DFT results

Within r2SCAN+rVV10, K2CuP (space group Cmcm, no. 63) is found to have a ΔEf of -0.43 eV per atom.
Within DFT-r2SCAN, Ag16Mg8Ge7SiO32 (space group I-4, no. 82) is found to have a ΔEf of -1.54 eV per atom.
SrLaMgTaO6 (space group P21) was studied in DFT-r2SCAN, where its ΔEf equals -3.41 eV per atom.
SbAsS3 (space group Pnma, no. 62) was studied in HSE06+D3, where its ΔEf equals -0.19 eV per atom.
Ba16Hf7MoO32 (space group P4/mmm, no. 123) was studied in PBE0, where its ΔEf equals -3.16 eV per atom.
ScInTe2 (space group R-3m) was studied in DFT-r2SCAN, where its ΔEf equals -1.00 eV per atom.
Within DFT-r2SCAN, tantalum (Ta) (space group P42/mnm, no. 136) (without spin polarization) is found to have a ΔEf of 0.16 eV per atom.
ScCrC2 (space group P63/mmc, no. 194) was studied in DFT-r2SCAN, where its ΔEf equals -0.39 eV per atom.
Within DFT-HSE06, AgIn3As2Te2 (space group P-4m2, no. 115) is found to have a ΔEf of -0.37 eV per atom.
Nb8Mo7SbO32 (space group Fmm2) was studied in DFT-HSE06, where its ΔEf equals -2.24 eV per atom.
GaBF4 (space group I-42m) was studied in r2SCAN+rVV10, where its ΔEf equals -2.62 eV per atom.
Within r2SCAN+rVV10, Ag2CdSiTe3Se (space group Cm, no. 8) is found to have a ΔEf of -0.23 eV per atom.
Within DFT-r2SCAN, Sc4SiS2 (space group Cmcm) is found to have a ΔEf of -1.49 eV per atom.
Hf7Zr(CN2)4N8 (space group P3m1) was studied in r2SCANh, where its ΔEf equals -1.30 eV per atom.
Within DFT-r2SCAN, Y2NiIn2Sn4 (space group Cmmm, no. 65) is found to have a ΔEf of -0.48 eV per atom.
Within DFT-r2SCAN, Ba2InGaO5 (space group Imma, no. 74) is found to have a ΔEf of -2.47 eV per atom.